Calculated properties

Within LDA, ZnO in the rock-salt structure with Be occupying 1 of the 16 Zn sites in the cell (unstressed R3m structure, pseudo-cubic axes ordered a ≤ b ≤ c) (remark: the same calculation in r2SCAN+rVV10 missed its lab check) is found to have a soft-mode frequency along the a axis of 177 1/cm, a frequency of the soft mode polarized along b of 177 1/cm, a soft-mode wavenumber along c of 177 1/cm, a soft-mode share of the a-axis lattice permittivity of 0.11, a Δε$_{soft}$/ε$_{ion}$ along b of 0.11 and a fractional soft-mode contribution to ε$_{ion}$ along c of 0.11.

HfSi$_{2}$ (#63) (C49 (axes c < a < b), relaxed uniaxial tension in the [100] direction) was studied in r2SCAN, where its spacing of the Si-Si neighbours stretched most by the load at 0% strain in tension equals 2.580 Å, its spacing of the Si-Si neighbours stretched most by the load at 1% strain in tension equals 2.590 Å, its spacing of the Si-Si neighbours stretched most by the load at 2.5% strain in tension equals 2.605 Å, its spacing of the Si-Si neighbours stretched most by the load at 5% strain in tension equals 2.630 Å, its spacing of the Si-Si neighbours stretched most by the load at 7.5% strain in tension equals 2.657 Å and its spacing of the Si-Si neighbours stretched most by the load at 10% strain in tension equals 2.683 Å.

a perovskite cell of 8 BaZrO$_{3}$ units with 2 of its zirconium atoms replaced by tin (one quasi-random cell, stress-free, space group Cmcm, pseudocubic axes a ≤ b ≤ c) was studied in LDA (remark: the same calculation in PBEsol on the r2SCAN+rVV10 structure missed its lab check), where its optical dielectric constant along the a axis equals 4.82, its bb component of the electronic dielectric tensor equals 4.82 and its c-axis electronic dielectric constant equals 4.80.

Within r2SCAN on r2SCAN+rVV10 geometries, a C atom (bonded to H and 2 C, and to 2 W of the surface) of intact adsorbed RuCp2 on bare W(110) (coverage 0.88 per nm²) (remark: partly dissociated, with a bond stretched by over 18%) is found to have a Bader charge on C in the ground state of -0.40 e, a Bader charge of C with the core hole (hole charge included) of -1.16 e and a ΔN$_{Bader}$ of the adsorbate (core-hole state minus ground state, overestimates charge transfer) of 0.85.

Within RPBE, a complex of Ti on the Mo site and N on the S site in 2H-MoS$_{2}$ (#194) (2H polytype, at the measured lattice, charge -1, Cs symmetry, local vibrational mode: the 3rd highest of 5) is found to have a harmonic frequency ω of 511 1/cm.

Within r2SCAN, an O atom (bonded to 1 In and 2 Ga; to 2 In and 2 Ga without the defect; 2.53 Å from the defect) at interstitial H (charge -1; as H on metal; nearest metals In at 1.7 Å, In at 2.7 Å, In at 2.9 Å, In at 3.3 Å and In at 3.4 Å) in amorphous indium gallium oxide with an atomic In:Ga ratio of 2:1 (remark: such values missed their lab check; a learned potential made the glass; usually not the lowest form at this charge; includes a lasting rearrangement of the glass) is found to have a C_Q (e²qQ/h) of ¹⁷O of 6.40 MHz and an asymmetry parameter η of the electric field gradient tensor of 0.20.

Within ωB97M-V/C-PCM//B3LYP-D4 with no outer waters and a literature proton hydration energy, aqueous [VOF$_{2}$(H$_{2}$O)$_{3}$] + e⁻ = [VF$_{2}$(OH)$_{2}$(H$_{2}$O)$_{2}$]⁻ (remark: the same calculation in ωB97M-V/SMD missed its lab check) is found to have a standard electrode potential vs SHE of -0.08 V.

the reaction H2* → 2 H* on Al-terminated RuAl(100) precovered with 7.4 CH3 per nm² (supercell area of 1.07 nm²) was studied in harmonic transition-state theory on optB88-vdW//rev-vdW-DF2 (remark: the same calculation in rev-vdW-DF2 missed its lab check on clean surfaces' barriers; a stray imaginary mode, so a lower structure may lie near), where its log10(k$_{f}$/s⁻¹) at 200 °C equals -1.4, its log10(k$_{f}$/s⁻¹) at 300 °C equals 0.4 and its log10(k$_{f}$/s⁻¹) at 400 °C equals 1.7.

Rh on the Mg site in Zn$_{7}$MgSe$_{8}$ (#216) (ordered alloy) was studied in r2SCAN (remark: the spin is unsure), where its unpaired-electron count n$_{unp}$ at a net charge of +2 equals 1, its unpaired-electron count n$_{unp}$ at a net charge of +1 equals 2, its unpaired-electron count n$_{unp}$ at a net charge of 0 equals 3, its unpaired-electron count n$_{unp}$ at a net charge of -1 equals 2, its local magnetic moment on the Rh atom in charge state +2, within its PAW sphere equals 0.60 μ_B and its local magnetic moment on the Rh atom in charge state +1, within its PAW sphere equals 1.22 μ_B.

Within rev-vdW-DF2, the reaction Al(CH3)3* → Al(CH3)2* + CH3* on Al/Ni-terminated NiAl(110) precovered with 3.0 (EtCp) per nm² (1.64 nm² cell) (remark: this method missed its lab check on clean surfaces' barriers; it may split as it lands; the saddle has no imaginary mode on a rigid slab; the layer rearranges into a higher form than its reference, and a lower one may exist) is found to have a barrier height from the adsorbed reactant to the transition state of 0.91 eV.

Within DD-PBE0 on HSE06 geometries, Pt on the Zr site in m-ZrO$_{2}$ (charge -3, spin 1/2, about C1 symmetry, nucleus: Zr with 7 O at 2.08 to 2.31 Å and 1 Pt at 2.79 Å, 2.79 Å from the atom with the most spin) (remark: hardly checked against measurements for such a metal; this charge is never the stable one; the isotropic part lacks core polarization) is found to have an axial hyperfine parameter b of ⁹¹Zr (defined by A∥ = a + 2b) of -0.55 MHz.

Within a mean-field microkinetic model on rev-vdW-DF2 (worse than guessing on published processes), Ru growth on Ru(10$\bar{1}$1) by thermal ALD, half-cycle A: Ru(Me-amd)2(CO)$_{2}$, half-cycle B: O$_{2}$ (doses: 10 Pa for 2 s then 100 Pa for 10 s, with 5 s purges, Me-amd: N,N'-dimethylacetamidinate) (remark: this model missed its lab check; the precursor already loosens a ligand as it lands; the model has no sink for the precursor's carbon, so any that stays limits growth; saturation is unsure, as dense layers rebuild the surface; rests on which adsorbates are assumed to crowd each other; the precursor may go on decomposing, so the real window may end far lower; the film may be impure) is found to have a minimum ALD-window substrate temperature (50–400 °C scanned) of 225 °C.

The V_Si–N complex in Mo$_{3}$Si (#223) (N coordinated to 4 Mo, one Mo atom shifted from its own site onto the Si sublattice) was studied in r2SCAN (remark: rough, from a coarse k-mesh), where its defect relaxation volume equals 3.3 Å3.

gaseous Sc(NH2)(OiPr)2 (name: amidodiisopropoxoscandium) was studied in binary-encounter-Bethe (BEB) theory on Hartree-Fock orbitals with an ωB97M-V threshold (remark: not checked against measurements), where its total electron ionization cross section at 10 eV equals 0.184 Å², its total electron ionization cross section at 12 eV equals 0.704 Å², its total electron ionization cross section at 15 eV equals 2.55 Å², its total electron ionization cross section at 20 eV equals 7.69 Å², its total electron ionization cross section at 30 eV equals 15.6 Å² and its total electron ionization cross section at 50 eV equals 22.5 Å².

A complex of S on the O site and P on the Si site in α-quartz SiO$_{2}$ (minimum-energy configuration at every charge state) was studied in HSE06 (remark: not checked against measurements), where its (+1/−1) defect level above the top of the valence band equals 5.58 eV, its pressure coefficient of ε(+1/-1) − E$_{V}$ equals 85 meV/GPa and its d[E$_{C}$ − ε(+1/-1)]/dP equals 20 meV/GPa.

An In atom (bonded to 5 O and 1 H; to 5 O without the defect; 2.07 Å from the defect) at interstitial H (charge -1; as H on metal; nearest metals In at 2.0 Å, In at 2.1 Å, In at 2.1 Å, In at 2.4 Å and In at 4.0 Å) in amorphous In-Ga oxide (In:Ga = 3:1) was studied in r2SCAN (remark: such values missed their lab check, which had only other elements; a learned potential made the glass; usually not the lowest form at this charge), where its ¹¹⁵In quadrupolar coupling constant C_Q equals -251 MHz and its asymmetry parameter η of the electric field gradient tensor equals 0.59.

Ru_Si in ScSi(010) (Sc-terminated, site depth 2.1 Å) (in the c < a < b setting) was studied in rev-vdW-DF2 (remark: this method missed its lab check on pure metals; run without spin, though it may be magnetic; reference state: run without spin, though it may be magnetic), where its segregation energy E$_{seg}$ with respect to the same type of site at a depth of 5.4 Å (negative if this site is favoured) equals -0.18 eV.

a 2-atom Ir cluster on bare InP(110) (lowest form found, including any reaction with the surface) was studied in rev-vdW-DF2 (remark: the same calculation in r2SCAN+rVV10 missed its lab check; an atom lies within the surface; it reacts with the surface, and a lower structure may well be missing), where its average adatom–adatom binding energy per atom of the cluster, isolated-adatom reference (positive = attractive) equals 0.25 eV.

the aqueous cleavage of the Si-N bond of Si(NH2)2(OH)-NHSiH3 (a cluster model of silicon nitride) by OH⁻ (6 further explicit waters, etchant at 1 mol/L, associative path) was studied in ωB97M-V/SMD//B3LYP-D4 (remark: this method missed its lab check), where its electronic energy change on forming the reactant complex from the isolated reactants equals -77.2 kJ mol⁻¹, its electronic energy change from the isolated reactants to the first TS (silicon–oxygen bond formation and hydrogen transfer) equals -23.0 kJ mol⁻¹, its electronic energy of intermediate 1 (adduct) referenced to the infinitely separated reactants equals -64.5 kJ mol⁻¹, its electronic energy of TS2 (H transfer) relative to the separated reactants equals -37.3 kJ mol⁻¹, its E$_{el}$(INT2, adduct) − E$_{el}$(separated reactants) equals -79.5 kJ mol⁻¹ and its electronic energy change from the separated reactants to transition state 3 (hydrogen transfer) equals -72.1 kJ mol⁻¹.

Interstitial Mn diffusion in cubic GaP (path: the lowest for long-range travel, charge +2) was studied in PBEsol (remark: not checked against measurements), where its lowest eigenvalue of the saddle-point elastic dipole tensor relative to the orientation-averaged ground state (positive for lattice expansion) equals 1.1 eV, its intermediate principal component of the activation elastic dipole, saddle point minus orientation-averaged ground state (positive if it expands the crystal) equals 2.9 eV and its largest principal value of the saddle-point elastic dipole tensor relative to the orientationally averaged ground-state dipole tensor (positive for lattice expansion) equals 2.9 eV.

Within TASK on r2SCAN geometries, ZnTe (F-43m) with Cu on 3.12% of the Zn sites (5.6×10²⁰ cm⁻³) (periodic array of neutral dopants, at the undoped r2SCAN+rVV10 lattice, no spin-orbit coupling) (remark: not checked against measurements) is found to have a retained spectral weight (unfolded band, Fermi surface) of 71 %, a contribution of copper orbitals to the band on the Fermi surface (FS) of 19 % and a wavefunction weight of the undoped band on the replaced atom at k$_{F}$ of 0.5 %.

Within r2SCAN on r2SCAN+rVV10 geometries, a Wulff-shaped particle of α-PbO2-type (Pbcn) GeO2 (chemical potential of water -1.0 eV, referenced to the energy of a free H2O molecule at 0 K, from bulk and surface energies alone) (remark: the same calculation in r2SCAN+rVV10 missed its lab check; rough under about 2 nm) is found to have an equivalent sphere diameter below which it is more stable than the rutile (P42/mnm) phase (at that phase's density) of 1.6 nm.

Se on the Te site in tellurantimony (Sb$_{2}$Te$_{3}$) (Wyckoff 3a site with 6 Sb neighbours, mean distance 3.17 Å, chemical potentials set to the elemental phases) was studied in rev-vdW-DF2 with HSE06 band edges (remark: an unsure finite-size correction; not checked against measurements), where its formation energy with the Fermi level at midgap equals -0.21 eV and its ground-state defect charge for E$_{F}$ − E$_{V}$ = E$_{g}$/2 equals 0.00 e.

V_O with NH added near the interface of o-HfO$_{2}$(100) on a-SiO$_{2}$ (in o-HfO$_{2}$, 0.3 Å away from interface 1) was studied in HSE06 (remark: one site in one model), where its total spin magnetisation in charge state 0 equals 0.00 μ_B.

Within HISS, F on O's site in amorphous In-Ga-Zn oxide (In:Ga:Zn = 5:1:3) (at an O site originally bonded to Ga at 1.85 Å, Zn at 1.94 Å, Zn at 1.95 Å) (remark: a learned potential made the glass; not checked against measurements; one site in one model; a lower form exists) is found to have a Fermi level, counted upwards from the conduction band minimum, at which the ion takes two electrons and parts into a neutral O vacancy and a distant ion (charge +1) of 0.85 eV.

Within rev-vdW-DF2//r2SCAN+rVV10, the reaction Zr* + 4 F* + 3 Hdmae(g) → ZrF(dmae)3(g) + 3 HF(g) (dmae = 2-dimethylaminoethoxide) at the added Zr atom (originally bonded to 6 F) on β-ZrF4(100) with one added ZrF4 unit (1.54 nm² cell) (remark: r2SCAN+rVV10 missed its lab check on which materials etch) is found to have an overall reaction energy per removed atom of 1.58 eV.

The reaction N-H* + Al(NMe2)3 → N-Al(NMe2)2* + HNMe2 (first ligand exchange) on β-Si$_{3}$N$_{4}$(0001) (NH$_{2}$: 6.0/nm², NH: 6.0/nm²) (cell area 1.50 nm²) was studied in r2SCAN+rVV10 (remark: not checked against measurements), where its reactant E$_{ad}$ (negative for exothermic adsorption) equals -1.43 eV, its reaction energy with reactants and products at infinite separation equals -0.32 eV, its reaction energy at the best site found, after byproduct desorption and relative to the separated reactants equals -1.07 eV, its energy of reaction with all products still adsorbed, relative to the isolated reactants equals -1.94 eV and its energy of desorption of the volatile reaction product equals 1.62 eV.

An O atom (bonded to 4 Zn; 3.45 Å from the defect) at interstitial H (charge -1; as a hydroxyl; nearest metals Zn at 2.4 Å, Zn at 2.5 Å, Zn at 2.6 Å, Zn at 2.6 Å and Zn at 2.8 Å) in amorphous gallium zinc oxide with an atomic Ga:Zn ratio of 1:5 was studied in HSE06 on r2SCAN geometries (remark: such values missed their lab check; a learned potential made the glass; it may ionize in a larger cell; metals trap two of the electrons, and in HSE06 such forms are almost never as stable as charge +1; includes a lasting rearrangement of the glass), where its C_Q (e²qQ/h) of ¹⁷O equals -2.71 MHz.

Within HSE06, Al on the Zr site in ZrHfO$_{4}$ (#7) (total spin moment of 2 μB in the +1 charge state and 1 μB in the 0 charge state) (remark: the same atoms are lower as another defect; the host itself traps this carrier about as well) is found to have a (+1/0) defect level above the top of the valence band of 0.54 eV and a (+1/0) defect level below the bottom of the conduction band of 5.08 eV.

polar orthorhombic (Pca2_1) ZrO$_{2}$, Y on 3.12% of cation sites, Gd on 3.12% of cation sites, compensating O vacancies on 1.56% of O sites (mechanically free, single SQS configuration Zr$_{30}$YGdO$_{63}$, uniform polarization flip, spacer layers turn polar and polar layers turn into spacers) was studied in r2SCAN+rVV10 (remark: this method missed its lab check; real films switch at far lower fields), where its forward intrinsic coercive field (maximum-slope estimate from the switching path) equals 7.6 MV/cm and its E$_{c}$,int from the path's maximum slope, backward direction equals 5.5 MV/cm.

Within r2SCAN, a complex of substitutional O and substitutional Be in cubic diamond (C) (minimum-energy configuration at every charge state) is found to have a relaxation volume at charge -2, Fermi level at the top of the valence band of 6.3 Å3, a relaxation volume in charge state -2 with the Fermi level at the conduction band minimum of 4.7 Å3, a lower bound over defect orientations of the formation energy change per unit tensile biaxial strain in the (001) plane, charge -2, Fermi level at VBM of -357 meV/%, a largest (most positive) strain derivative of the formation energy among defect orientations, (001) biaxial tension, charge state -2, Fermi level at the valence band maximum of -237 meV/%, a dE_f/dε for uniaxial stress ∥ [110] (ε > 0 in tension, q = -2, E$_{F}$ = E$_{VBM}$, min. over orientations) of -295 meV/% and a max ∂E$_{form}$/∂ε for [110] uniaxial stress, tension positive, maximum taken over orientations, charge state q = -2, ε$_{F}$ = VBM of -54 meV/%.

A Zn atom (neighbours O at 1.95, 2.00 and 2.07 Å; H at 1.65 Å; nearest metal In at 3.10 Å; 1.65 Å from the defect) at an O vacancy holding two H (charge 0; as two H on metals; the missing O was bonded to 2 In and 1 Zn; nearest metals Zn at 2.0 Å, In at 2.2 Å, In at 2.5 Å, Zn at 2.7 Å and In at 3.5 Å) in amorphous indium zinc oxide with an atomic In:Zn ratio of 5:1 was studied in HSE06 on r2SCAN geometries (remark: such values missed their lab check; a learned potential made the glass; includes a lasting rearrangement of the glass), where its ⁶⁷Zn quadrupolar coupling constant C_Q equals 13.4 MHz and its asymmetry parameter η of the electric field gradient tensor equals 0.40.